We ran TASK on Zn2Hg3Te5 (I-4m2) and found that its average electron effective mass is 0.06 m_0.

We ran LDA on Li2CdSTe (P3m1) (+4.5% biaxial strain in the (0001) plane) and found that its average electron effective mass is 0.13 m_0.

We ran HSE06+D3(BJ) on C26H16O2 (P21/c) (+3% biaxial strain in the (010) plane, other dimensions held) (remark: doubtful: the cell isn't fully relaxed) and found that its average electron effective mass is 1.86 m_0.

When SnFBr (C2/m) is calculated with rev-vdW-DF2, the average electron effective mass is 0.53 m_0.

When Bi2CN2O2 (P-3m1) is calculated with PBEsol, the average electron effective mass is 0.67 m_0.

When CsBrF6 (R-3m) (uniaxial strain ε = +1.5% along [0001]) is calculated with r²SCAN, the average electron effective mass is 1.91 m_0.

When Sr3ZrTi2O9 (P-3m1) (using the Ba3ZrTi2O9 cell parameters) is calculated with r²SCAN, the average electron effective mass is 0.67 m_0.

We ran HLE17 on AgAlSe2O8 (C2/m) and found that its average electron effective mass is 0.62 m_0.

When Ge2Sn3ZnO6 (P4mm) is calculated with r²SCAN, the average electron effective mass is 0.39 m_0.

We ran HSE06 on SrMnSO6 (P312) and found that its average electron effective mass is 1.23 m_0.

When C10H4Br4N2 (Cc) (at 6 GPa) is calculated with HSE06+D3(BJ), the average electron effective mass is 1.92 m_0.

We ran r²SCAN on MgCdBe2Se4 (P3m1) and found that its average electron effective mass is 0.21 m_0.

We ran r2SCAN+D3(BJ) on C10H10O2S2 (C2/c) ((010) plane strained biaxially by -0.75%) and found that its average electron effective mass is 2.44 m_0.

When rhombohedral S (R-3) is calculated with r²SCAN, the average electron effective mass is 1.32 m_0.

We ran HSE06 on NiO (R-3m) (uniaxial strain ε = -0.75% along [1-100]) (remark: doubtful) and found that its average electron effective mass is 0.98 m_0.

We ran rev-vdW-DF2 on SO3 (P-42_1c) (at a pressure of 3 GPa) and found that its average electron effective mass is 0.75 m_0.

When MgCd2HgS4 (I-42m) (+1.6% uniaxial strain along [100]) is calculated with r²SCAN, the average electron effective mass is 0.18 m_0.

We ran MS0 on ScBr3 (P63/m) and found that its average electron effective mass is 1.53 m_0.

We ran rVV10 on C20H8S2 (P21/c) (at 3 GPa) and found that its average electron effective mass is 3.12 m_0.

We ran r2SCAN+D3(BJ) on C6H6GaIO2 (P-1) and found that its average electron effective mass is 2.82 m_0.

When ScIn3S6 (R32) (R32 ordering, 50% unlike pairs) is calculated with PBEsol, the average electron effective mass is 0.15 m_0.

We ran MS-PBEl on SrHOCl (P6_3mc) ((11-20) plane strained biaxially by +1.5%) and found that its average electron effective mass is 0.44 m_0.

When AlPGeS (P3m1) (using the AlPSiS cell parameters) is calculated with rev-vdW-DF2, the average electron effective mass is 0.45 m_0.

When C4H10NO5Re (Pca2_1) (at a pressure of 2 GPa) is calculated with r²SCAN (remark: doubtful), the average electron effective mass is 6.91 m_0.

When Cu2SO3 (P2_1/c) ((010) plane strained biaxially by -1.6%) is calculated with PBEsol, the average electron effective mass is 1.67 m_0.

When Cd5Pb3S7Te (Cm) is calculated with r²SCAN, the average electron effective mass is 0.48 m_0.

We ran OFR2 on CuIn5S4Se4 (P-42m) and found that its average electron effective mass is 0.12 m_0.

When RbHgTlCl6 (P312) (using the CsHgTlCl6 cell parameters) is calculated with TASK, the average electron effective mass is 2.16 m_0.

When CaCu3InS4 (Ama2) is calculated with r²SCAN, the average electron effective mass is 0.24 m_0.

When Cs2PbZn2S4 (C2/m) ((001) plane strained biaxially by -0.8%) is calculated with r2SCAN-L, the average electron effective mass is 0.52 m_0.

We ran r2SCAN+rVV10 on LaTaO4 (Cmc2_1) (uniaxial strain ε = +3% along [100]) and found that its average electron effective mass is 1.07 m_0.

We ran LDA on AgSbS16F6 (C2/c) (at 0.5 GPa) and found that its average electron effective mass is 2.81 m_0.